{"formula": "orthorhombic MoZnO2F4", "sg": "Pmn21", "xc": "r2SCAN+rVV10", "D_calc [g/cc]": 4.19, "decomposition energy (negative if stable) [meV/atom]": 128, "cohesive energy [eV per atom]": 4.50}
{"formula": "hexagonal Hf2N2Te", "sg": "P63/mmc", "xc": "DFT-r2SCAN", "D_calc [g/cc]": 9.99, "decomposition energy (negative if stable) [meV/atom]": 331, "cohesive energy [eV per atom]": 6.23, "N(EF) [per eV per atom]": 0.20}
{"formula": "TlTaF6", "sg": "Pa-3", "xc": "DFT-r2SCAN", "D_calc [g/cc]": 5.88, "decomposition energy (negative if stable) [meV/atom]": 32, "cohesive energy [eV per atom]": 5.09}
{"formula": "tetragonal NbZrTe8", "sg": "P4/mcc", "xc": "r2SCAN+rVV10", "D_calc [g/cc]": 6.62, "decomposition energy (negative if stable) [meV/atom]": 20, "cohesive energy [eV per atom]": 3.79, "N(EF) [per eV per atom]": 0.27}
{"formula": "triclinic Mg46N31H3", "sg": "P1", "xc": "r2SCANh", "D_calc [g/cc]": 2.64, "decomposition energy (negative if stable) [meV/atom]": 64}
{"formula": "cubic trihafnium tetranitride", "sg": "I-43d", "observed": "density 13.06 g/cm³ (cubic (c-Hf3N4))", "xc": "DFT-r2SCAN", "D_calc [g/cc]": 13.02, "decomposition energy (negative if stable) [meV/atom]": 87, "cohesive energy [eV per atom]": 7.25}
{"formula": "MgIr2Al", "sg": "P4/mmm", "xc": "DFT-r2SCAN", "D_calc [g/cc]": 12.91, "decomposition energy (negative if stable) [meV/atom]": 2, "cohesive energy [eV per atom]": 5.66, "N(EF) [per eV per atom]": 0.23}
{"formula": "orthorhombic disodium peroxide (Na2O2)", "sg": "Cmce", "observed": "Na2O2 (hexagonal, P-62m): density 2.6 g/cm³", "xc": "DFT-PBEsol", "D_calc [g/cc]": 2.51, "decomposition energy (negative if stable) [meV/atom]": 10}
{"formula": "tetragonal HfY14CaON15", "sg": "P4mm", "xc": "r2SCAN+rVV10", "D_calc [g/cc]": 6.13, "decomposition energy (negative if stable) [meV/atom]": 20, "cohesive energy [eV per atom]": 6.62, "N(EF) [per eV per atom]": 0.07}
{"formula": "monoclinic MgB16N16", "sg": "P2/m", "xc": "DFT-r2SCAN", "D_calc [g/cc]": 2.04, "decomposition energy (negative if stable) [meV/atom]": 30, "cohesive energy [eV per atom]": 6.68, "N(EF) [per eV per atom]": 0.02}
{"formula": "Hg3CdS4", "sg": "I-42m", "xc": "r2SCAN+rVV10", "D_calc [g/cc]": 6.87, "decomposition energy (negative if stable) [meV/atom]": 35, "cohesive energy [eV per atom]": 2.33}
{"formula": "YVO4", "sg": "I41/amd", "observed": "density 4.22 g/cm³ (298 K)", "xc": "r2SCAN+U", "D_calc [g/cc]": 4.24, "decomposition energy (negative if stable) [meV/atom]": -194}